{"compound": "otherwise hydrogen-covered (110) surface of silicon", "system": "reaction Si2Cl6(g) → SiCl3* + SiCl3* (dissociative adsorption) at two bonded surface atoms (bare Si and bare Si), computational cell spanning 1.25 nm^2", "method": "r²SCAN+rVV10", "length of the new Si-Si bond in the product (shorter of two) [Å]": 2.44, "length of the new Si-Si bond in the product (longer of two) [Å]": 2.45}
{"compound": "clean Si0.75Ge0.25(001)-(2×1) surface", "system": "reaction SiH2Cl2(g) → SiHCl2* + H* (dissociative adsorption) at the two atoms of one dimer (bare Si and bare Si), 2.41 nm² simulation cell", "method": "r²SCAN+rVV10", "remark": "one random arrangement of the alloy", "formed Si-Si bond length in the final state (FS) [Å]": 2.32, "H-Si bond length of the newly formed bond in the product [Å]": 1.49}
{"compound": "otherwise hydrogen-covered Si0.5Ge0.5(001)-(2×1) surface", "system": "reaction SiH2Cl2(g) → SiH2Cl* + Cl* (dissociative adsorption) at the two atoms of one dimer (bare Si and bare Si), 2.46 nm² simulation cell", "method": "r²SCAN+rVV10", "remark": "one random arrangement of the alloy", "formed Si-Si bond length in the final state (FS) [Å]": 2.33, "Cl-Si bond length of the newly formed bond in the product [Å]": 2.08}
{"compound": "otherwise H-terminated 4H-SiC(000-1) with bilayer steps", "system": "reaction SiCl2(g) → SiCl2* (addition to dangling bonds; the Si atom bridges the two sites) at an atom of a step's edge and the lower terrace's nearest (bare Si and bare C), 2.62 nm² simulation cell", "method": "r²SCAN+rVV10", "formed Si-Si bond length in the final state (FS) [Å]": 2.53, "Si-C bond length of the newly formed bond in the product [Å]": 1.91}
{"compound": "otherwise H-terminated Si(001)-(2×1)", "system": "reaction SiHCl3(g) → SiHCl2* + Cl* (dissociative adsorption; SiHCl2 goes to the Si atom and Cl to the Ga atom) at the two atoms of one dimer (bare Si and bare Ga), 2.36 nm² simulation cell", "method": "r²SCAN+rVV10", "formed Si-Si bond length in the final state (FS) [Å]": 2.33, "Cl-Ga bond length of the newly formed bond in the product [Å]": 2.18}
{"compound": "otherwise hydrogen-covered Si0.25Ge0.75(001)-(2×1) surface", "system": "reaction SiHCl3(g) → SiHCl2* + Cl* (dissociative adsorption) at the two atoms of one dimer (bare Si and bare Si), 2.51 nm² simulation cell", "method": "r²SCAN+rVV10", "remark": "one random arrangement of the alloy", "formed Si-Si bond length in the final state (FS) [Å]": 2.34, "Cl-Si bond length of the newly formed bond in the product [Å]": 2.08}